Calculated properties

lone Sb ad-atom on Rh(100) by transition-state theory on PBEsol with r2SCAN+rVV10's prefactor (remark: the same calculation in r2SCAN+rVV10 missed its lab check on barriers) -> rate per path of hopping in the easiest direction (25 °C) 3e-06 s⁻¹, rate per path of hopping in the easiest direction (100 °C) 0.012 s⁻¹, rate per path of hopping in the easiest direction (250 °C) 160 s⁻¹, rate per path of hopping in the easiest direction (400 °C) 30000 s⁻¹
one Al adatom on the Ru(0001) surface biaxially compressed by 3% by transition-state theory on RPBE with r2SCAN+rVV10's prefactor (remark: not checked against measurements) -> rate per path of hopping in the easiest direction (25 °C) 3.2e+10 s⁻¹, rate per path of hopping in the easiest direction (100 °C) 8.1e+10 s⁻¹
lone Nb ad-atom on Cu(111) by transition-state theory on PBEsol with r2SCAN+rVV10's prefactor (remark: the same calculation in r2SCAN+rVV10 missed its lab check on barriers; only a scale, as the barrier is under 3 kT) -> rate per path of hopping in the easiest direction (25 °C) 1e+12 s⁻¹, rate per path of hopping in the easiest direction (100 °C) 1.1e+12 s⁻¹, rate per path of hopping in the easiest direction (250 °C) 1.2e+12 s⁻¹, rate per path of hopping in the easiest direction (400 °C) 1.2e+12 s⁻¹
lone Bi ad-atom on Al(110) by transition-state theory on PBEsol with r2SCAN+rVV10's prefactor (remark: the same calculation in r2SCAN+rVV10 missed its lab check on barriers) -> rate per path of hopping in the easiest direction (25 °C) 31 s⁻¹, rate per path of hopping in the easiest direction (100 °C) 4100 s⁻¹, rate per path of hopping in the easiest direction (250 °C) 1e+06 s⁻¹, rate per path of hopping in the easiest direction (400 °C) 2.3e+07 s⁻¹